DFT results

compound; space group; system; functional; remark; result
Nd2Si2O7; Fd-3m; -; r2SCAN; -; formation energy -3.1 eV/atom
trigonal Er2AsBr2; P-3m1, no. 164; -; r2SCAN+rVV10; -; exfoliation energy 14.32 meV/Å²
orthorhombic GdCoGa2; Cmcm, no. 63; -; r2SCAN; -; formation energy -0.5 eV/atom
orthorhombic Sr3SnH2; Cmcm, no. 63; -; HSE06; -; computed band gap 0.6 eV
orthorhombic SrDyCuSe3; Pnma, no. 62; -; r2SCAN; -; bulk modulus 51 GPa
monoclinic U2O5 (diuranium pentoxide); C2/c, no. 15; -; r2SCAN; -; net magnetic moment 0.0 μB/atom
monoclinic Ni3IrGe4; Pm, no. 6; -; r2SCAN; -; "shear modulus 75 GPa; Young's modulus 194 GPa"
Zr2SiN; P63/mmc; (10-10) surface; r2SCAN; -; work function 3.3 eV
Sr5Ga3; I4/mcm; -; r2SCAN; -; "density 3.79 g/cm³; energy above competing phases 12 meV/atom; cohesive energy 2.56 eV/atom; states at Fermi level 0.57 per eV per atom"
Nd2As4O9; P-1; (100) surface; r2SCAN; 4f levels left out; ionization energy 5.9 eV
rhombohedral HfFe3Co8Ga4; R-3m, no. 166; -; r2SCAN; -; "density 9.53 g/cm³; energy above competing phases 34 meV/atom; cohesive energy 4.62 eV/atom; states at Fermi level 0.41 per eV per atom"
monoclinic Tm2Si9B36C; Cm, no. 8; -; r2SCAN; -; bulk modulus 174 GPa
cubic La3SbI3; I4132, no. 214; (110) slab; r2SCAN; -; surface energy 0.4 J/m2
Ni3SiB; C2/m; (100) surface, no spin; r2SCAN; -; surface energy 1.9 J/m2
tetragonal BeGeN2; I-42d, no. 122; (111) slab; r2SCAN; may be polar; surface energy 2.9 J/m2
orthorhombic CaBi2O(BO3)2; Pnma, no. 62; -; HSE06 with spin-orbit coupling; -; "band gap with spin-orbit coupling in HSE06 4.02 eV; spin splitting at the valence edge in HSE06 0.000 meV; linear coefficient of the valence edge's spin splitting in HSE06 0.00 eV Å; share of Rashba's pattern in the valence edge's spins in HSE06 0.00 %; spin splitting at the conduction edge in HSE06 0.000 meV; linear coefficient of the conduction edge's spin splitting in HSE06 0.00 eV Å"
tetragonal Hf4PdAg; P4/mmm, no. 123; -; r2SCAN; -; "surface energy of the lowest termination of the easiest face 1.12 J/m²; work function of the lowest termination of the easiest face 3.94 eV"
tetragonal Zr3Ru4Ga; P4/mmm, no. 123; -; PBEsol; -; volume 16 Å³/atom
triclinic Na32Mn7O28(CO4); P1, no. 1; -; r2SCAN+U; -; volume 13 Å³/atom
trigonal AgScSe2; P-3m1, no. 164; -; r2SCAN+rVV10; -; net magnetic moment 0.0 μB/atom
melilite-type Ba2CoGe2O7; -; (201) slab; r2SCAN; -; surface energy 0.8 J/m2
tetragonal Ta3Mo4; I4/mmm, no. 139; -; RPBE; -; adsorption energy of O by RPBE -1.99 eV
ilmenite NaBiO3; R-3; -; r2SCAN, without spin-orbit coupling, over all directions; -; mean electron effective mass 0.41 m_e
hexagonal Zr2TiN; P63/mmc, no. 194; (20-21) slab; r2SCAN; -; surface energy 1.7 J/m2
spinel Y2MgTe4; -; -; G0W0 with spin-orbit coupling; -; computed band gap 1.7 eV
triclinic Sr8LaZr7O24; P-1, no. 2; -; r2SCAN0; the magnetic order is undecided; "largest atomic moment 0.23 μB; magnetisation 0.02 T; lead of parallel spins over the best other order 0.0 meV per magnetic atom"
rhombohedral ZnAl; R-3m, no. 166; (10-11) slab; r2SCAN; -; surface energy 0.8 J/m2
triclinic Ca7VMo8O32; P1, no. 1; -; r2SCANh; -; formation energy -2.7 eV/atom
ilmenite-type manganese metastannate; -; -; r2SCAN; -; "density 6.12 g/cm³; energy above competing phases 33 meV/atom; cohesive energy 4.88 eV/atom"
α-gallium telluride; -; -; vdW-DF3-opt2; -; step in the vacuum level across a free layer 0.00 eV
trigonal CaMgPt2P2; P-3m1, no. 164; (010) slab; r2SCAN; perhaps lowered by a distortion; surface energy 0.9 J/m2
orthorhombic CoNi2; Immm, no. 71; boron interstitial defect; r2SCAN; -; "binding energy of one added B atom -0.61 eV; volume that one added B atom takes up 8.2 Å³; change of the cell's net moment with one B atom added -1.44 μB"